LDA gives a zinc atom occupying a silicon lattice site (Zn_Si) (next to 2 Si and 6 Zr) in zirconium disilicide (space group C2/c) (1 in 20) a density of states within about 0.4 eV of the Fermi energy of 0.219 states/eV per atom.
MGGAC gives a neutral zinc vacancy (V_Zn) (next to 4 Pd and 4 Zn) in HfPdZn2 (space group F-43m) (32-atom cell) a density of states within about 0.4 eV of the Fermi energy of 0.428 states/eV per atom.
MS-B86bl predicts that a neutral Zr interstitial in Sc2ZrAl5 (space group I4/mmm) (32-atom cell) has a density of states within about 0.4 eV of the Fermi energy of 0.547 states/eV per atom.
HSE06 predicts that a neutral rhodium vacancy (V_Rh) in Nb2Ir9Rh (space group P4/mmm) (48-atom cell) has a density of states within about 0.4 eV of the Fermi energy of 0.544 states/eV per atom.
r2SCAN gives an antimony atom occupying a phosphorus lattice site (Sb_P) in BaIrP (space group P2_13) (1 in 16) a density of states within about 0.4 eV of the Fermi energy of 0.300 states/eV per atom.
LDA gives a neutral platinum antisite on the silver site (Pt_Ag) (site 1 of 2) in Pt3Ag4 (space group R3) (28-atom cell) a density of states within about 0.4 eV of the Fermi energy of 0.715 states/eV per atom.
r²SCAN-L gives alpha′-Ag3In (space group Pm-3m) (remark: doubtful) a density of states within about 0.4 eV of the Fermi energy of 0.336 states/eV per atom.
r²SCAN+rVV10 predicts that Mn12Ge2SnSi (space group Fm-3) has a density of states within about 0.4 eV of the Fermi energy of 0.663 states/eV per atom, a spin polarization near the Fermi level of -52.36 % and a largest on-site spin moment of 3.687 μB.
EV93 gives a copper atom occupying a palladium lattice site (Cu_Pd) (11-fold site) in Pd2P (space group P31m) (1 in 18) a density of states within about 0.4 eV of the Fermi energy of 0.510 states/eV per atom.
HSE06 gives a neutral germanium antisite on the platinum site (Ge_Pt) (site 3 of 3) in Pt5NiGe3 (space group Cm) (27-atom cell) a density of states within about 0.4 eV of the Fermi energy of 0.202 states/eV per atom.
BEEF-vdW gives Fe7CoB4 (space group Amm2) a density of states within about 0.4 eV of the Fermi energy of 0.764 states/eV per atom, a spin polarization near the Fermi level of -28.01 % and a largest on-site spin moment of 2.192 μB.
SOGGA gives a neutral aluminum vacancy (V_Al) (4-fold site) in La2Zn5Al3 (space group P-4m2) (40-atom cell) a density of states within about 0.4 eV of the Fermi energy of 0.520 states/eV per atom.